{"formula": "ScGe₂SbTe₅", "sg": "P3m1", "xc": "rVV10", "incompressibility [GPa]": 41}
{"formula": "ordered Sn₀.₅Si₀.₅HfO₄", "sg": "Imm2", "xc": "SevenNet-l3i5 (machine-learned potential)", "incompressibility [GPa]": 202}
{"formula": "ordered ZnZr₀.₅Ti₀.₅O₃", "sg": "C2/m", "xc": "MACE-MPA-0+D3(BJ) (machine-learned potential)", "incompressibility [GPa]": 134}
{"formula": "Nb₂WTaMo", "sg": "Amm2", "xc": "PET-OMat-S (machine-learned potential)", "incompressibility [GPa]": 211}
{"formula": "CoNiGeSi", "sg": "P4mm", "xc": "PET-OMat-S (machine-learned potential)", "incompressibility [GPa]": 164}
{"formula": "Zn₈La₄C₄As₃P", "sg": "I4mm", "xc": "MACE-MPA-0 (machine-learned potential)", "incompressibility [GPa]": 83}
{"formula": "Be4Zn6Se3STe6", "sg": "Pm", "xc": "PET-MAD-S 1.6 (machine-learned potential)", "incompressibility [GPa]": 55}
{"formula": "MnFeNi", "sg": "P3m1", "xc": "MEAM (force field)", "incompressibility [GPa]": 164}